- ZrCuIn2 (space group P4/mmm): r2SCAN D_calc 8.233 g/cm³, mean distance to the closest neighbouring atom 3.005 angstrom, a 4.294 angstrom, cell length c 4.204 angstrom, avg. NN distance at the Cu site (12 neighbors) 3.015 angstrom
- NaSbTe2 (space group R3m, #160): r2SCAN+D4 E_form -0.51 eV per atom
- ScTiPd2 (space group P4/mmm): r2SCAN V/N 16.9 A^3/atom
- LaNi2P2 (space group I4/mmm, #139): MACE-MPA-0 (machine-learned potential) E_form -1.01 eV per atom